DFT results

| Formula | Symmetry | System | Theory | Remark | Result |
|---|---|---|---|---|---|
| HfZrV2S8 | P2/m | +2.25% shear strain between [010] and [100] | PBE+D3(BJ) | - | D(E) averaged from about 0.4 eV below to about 0.4 eV above EF 0.490 states/eV per atom; spin polarisation near the Fermi level 67.98 %; maximum local spin moment 1.051 μB; strain energy per atom 1.623 meV per atom; stress in shear 1.238 GPa |
| CuAu-I-type NiMn | - | at 12 gigapascals | DFT-PBE | doubtful: the run may have ended in a false, metastable or unconverged electronic or spin state | D(E) averaged from about 0.4 eV below to about 0.4 eV above EF 0.933 states/eV per atom; maximum local spin moment 2.755 μB |